r²SCAN+rVV10 and r²SCAN run on Bi₃InSe₆ (Cmc2₁) finished: wavenumber ν̃ of the most intense IR line = 39 cm-1, IR intensity of the most intense mode = 844 km/mol, summed IR intensity ΣI_IR = 4881 km/mol, wavenumber of the highest-lying longitudinal polar phonon = 235 cm-1
r²SCAN and HSE06 run on BaCuF4 (Cmc21) finished: wavenumber ν̃ of the most intense IR line = 166 cm-1, IR intensity of the most intense mode = 285 km/mol, summed IR intensity ΣI_IR = 1255 km/mol, wavenumber of the highest-lying longitudinal polar phonon = 566 cm-1